Calculated properties

When the (001) surface of NaMg30AlO32 in P4/mmm is calculated with r2SCAN (remark: may be polar), the surface formation energy is 1.2 J/m2.
We ran r2SCAN on a (112)-oriented intermetallic YTi2Ir2 surface in I4/mmm, No. 139 and found that its surface formation energy is 1.9 J/m2.
When the (110) surface of V5Si3 in I4/mcm is calculated with PBEsol, the surface formation energy is 2.9 J/m2.
We ran r2SCAN on a (001)-oriented surface of Au2Ge (gold germanide) in Pbcn, No. 60 and found that its surface formation energy is 0.5 J/m2.
When a (21-30)-oriented intermetallic LaNi4Cu surface in P-6m2, No. 187 is calculated with r2SCAN, the surface formation energy is 1.8 J/m2.
We ran r2SCAN on a (21-31)-oriented Ba3Ti3O6(BO3)2 surface in P-62m, No. 189 and found that its surface formation energy is 1.1 J/m2.
We ran r2SCAN+rVV10 on a (310)-oriented Cd2ZnTe2Se surface in Cmc21, No. 36 and found that its surface formation energy is 0.4 J/m2.
We ran r2SCAN on a (0001)-oriented surface of CaFe2I8 (calcium iron iodide) in P-3m1, No. 164 and found that its surface formation energy is 0.0 J/m2.
When a (001)-oriented intermetallic PrNb2Ir2 surface in I4/mmm, No. 139 is calculated with r2SCAN, the surface formation energy is 1.7 J/m2.
When the (011) surface of La5Sb4Br in Immm is calculated with r2SCAN+rVV10, the surface formation energy is 0.8 J/m2.
We ran r2SCAN+rVV10 on a (110)-oriented surface of Y5CuTe4 (yttrium copper telluride) in I4/m, No. 87 and found that its surface formation energy is 0.7 J/m2.
When a (001)-oriented surface of Co4Be3Ge (cobalt beryllium germanide) in P4/mmm, No. 123 (no spin) is calculated with r2SCAN+rVV10, the surface formation energy is 3.1 J/m2.
When a (10-11)-oriented KGeP surface in P63mc, No. 186 is calculated with r2SCAN+rVV10 (remark: may be polar), the surface formation energy is 0.7 J/m2.
We ran r2SCAN on the (010) surface of PaSbO5 in C2/c and found that its surface formation energy is 1.0 J/m2.
We ran PBEsol on a (001)-oriented surface of Hf4NbN5 (hafnium niobium nitride) in I4/m, No. 87 and found that its surface formation energy is 1.6 J/m2.
We ran r2SCAN on a (211)-oriented surface of Bi3Ga5O12 (bismuth gallium oxide) in Ia-3d, No. 230 and found that its surface formation energy is 1.1 J/m2.